DFT results

crystal	space group	system	experiment	functional	remark	surface formation energy [J/m^2]
(101) MoCo surface	No. 123	slab thickness = 17.0 Å	-	r²SCAN	doubtful: it includes the strain energy of another functional's geometry	2.80
(0001) Ag surface	No. 166	slab thickness = 14.0 Å	Ag (Fm-3m): mean surface energy = 1.14 J/m²	GGA-PBE	doubtful: it includes the strain energy of another functional's geometry	0.71
YbTe	Fm-3m	(001) surface, 6.2 Å film	-	r2SCAN+D4	doubtful: it includes the strain energy of another functional's geometry	0.47
(001) rock-salt PbSe surface	-	slab thickness = 9.3 Å	-	SCAN	doubtful: it includes the strain energy of another functional's geometry	0.30
(100) TiGaSb surface	No. 43	slab thickness = 6.6 Å	-	GGA-PBEsol	-	1.41
HfZr2CN2	P-3m1	(10-10) surface, 5.6 Å film	-	GGA-PBE	doubtful: it includes the strain energy of another functional's geometry	2.74
(100) Cr₂PAs surface	No. 31	slab thickness = 6.2 Å	-	PW91	doubtful: it includes the strain energy of another functional's geometry	1.80
(112̄0) Pb₄SnSeTe₄ surface	No. 160	slab thickness = 6.9 Å	-	GGA-PBE	-	0.35
(112̄0) AlB2-type YB₂ surface	-	slab thickness = 9.8 Å	-	PET-MAD-S 1.6 (machine-learned potential)	-	2.18
MnP-type PdSi	Pnma	(010) surface, 5.2 Å film	-	PET-OMat-S (machine-learned potential)	-	1.17
(010) Hf₂ZrWC₄ surface	No. 12	slab thickness = 6.4 Å	-	GGA-PBEsol	-	3.34
(101̄0) wurtzite AlP surface	No. 186	slab thickness = 13.5 Å	-	GGA-PBEsol	-	0.90
(112̄0) Ti₂AlC MAX phase surface	No. 194	slab thickness = 7.6 Å	-	optB88-vdW	doubtful: it includes the strain energy of another functional's geometry	2.71
C40 VSi2	P6422	(0001) surface, 4.2 Å film	-	MACE-MPA-0 (machine-learned potential)	-	1.83
TaNiAl2	I-4m2	(100) surface, 9.4 Å film	-	DFT-LDA	-	2.09
(110) PtNiSi surface	No. 216	slab thickness = 7.8 Å	-	PET-OMat-S (machine-learned potential)	-	1.48
hcp Al	P63/mmc	(10-10) surface, 9.8 Å film	Al (fcc, Fm-3m): mean surface energy = 1.085 J/m² (polycrystal)	MS2	doubtful: it includes the strain energy of another functional's geometry	0.98
(010) TiMoAl₆ surface	No. 12	slab thickness = 3.8 Å	-	r2SCAN+D3(BJ)-ATM	doubtful: it includes the strain energy of another functional's geometry	2.20
(112̄0) SnGeSb₂ surface	No. 160	slab thickness = 4.8 Å	-	DFT-LDA	-	0.42
(100) HgTe surface	No. 119	slab thickness = 14.7 Å	-	GGA-PBE	doubtful: it includes the strain energy of another functional's geometry	0.01
(001) η-Fe₂C surface	-	slab thickness = 5.6 Å	-	GGA-PBE	doubtful: it includes the strain energy of another functional's geometry	2.65
TiSiC2	P3m1	(11-20) surface, 8.1 Å film	-	GGA-PBE	doubtful: it includes the strain energy of another functional's geometry	1.87
(110) MoB₄ surface	No. 71	slab thickness = 5.1 Å	-	GGA-PBE	doubtful: it includes the strain energy of another functional's geometry	1.99
(001) bcc In surface	-	slab thickness = 5.6 Å	In (I4/mmm): mean surface energy = 0.63 J/m² (generally measured just below the melting point)	GGA-PBEsol	-	0.54
(112̄0) In₂AlP₂As surface	No. 156	slab thickness = 6.2 Å	-	DFT-LDA	doubtful: it includes the strain energy of another functional's geometry	0.80
(010) TiNbSi₂ surface	No. 71	slab thickness = 9.1 Å	-	SevenNet-l3i5 (machine-learned potential)	-	1.19
(100) TaNbO₅ surface	No. 31	slab thickness = 5.8 Å	-	GGA-PBE	-	0.61
(111) vacancy-ordered double perovskite Rb₂SnBr₆ surface	-	slab thickness = 18.4 Å	-	DFT-LDA	doubtful: it includes the strain energy of another functional's geometry	0.10
(010) Sb₄Se₃Te₃ surface	No. 12	slab thickness = 8.3 Å	-	DFT-LDA	doubtful: it includes the strain energy of another functional's geometry	0.45
(100) Ni₂Cu surface	No. 139	slab thickness = 4.9 Å	-	GGA-PBEsol	-	2.44
(001) TiCoSi surface	No. 62	slab thickness = 10.2 Å	-	GGA-PBE	doubtful: it includes the strain energy of another functional's geometry	2.72
(110) TiSi surface	No. 225	slab thickness = 7.1 Å	-	GGA-PBEsol	-	2.18